First-principles data

According to HISS + transition-state theory with a kT/h prefactor, a trivalent carbon defect bonded to three silicon atoms near the interface of SiO2 on the polar faces of 4H-SiC (0.8 Å into the 4H-SiC from interface 2, the C face, (000-1), of 4H-SiC against SiO2, total charge 0, reaction: C-H + H2O → C-OH + H2) (remark: one path at one site in one model; an end point may not be fully relaxed; more than one step, with one saddle converged; not checked against measurements) has a log₁₀ of the forward reaction rate (s⁻¹) including zero-point energy at 125 °C of -45.1 and a log₁₀ of the forward reaction rate (s⁻¹) including zero-point energy at 400 °C of -21.2.